DFT results

When gaseous Cr(C6H6)(CO)2⁻ (doublet, anion of: (benzene)dicarbonylchromium) is calculated with ωB97X-D3(BJ), the Hirshfeld charge on Cr is 0.19 e, the Hirshfeld charge on the benzene ligand is -0.48 e, the charge per CO ligand (Hirshfeld) is -0.35 e, the Hirshfeld spin population on the Cr atom is 0.90, the Hirshfeld spin population on the benzene ligand is 0.05 and the Hirshfeld spin per CO is 0.03.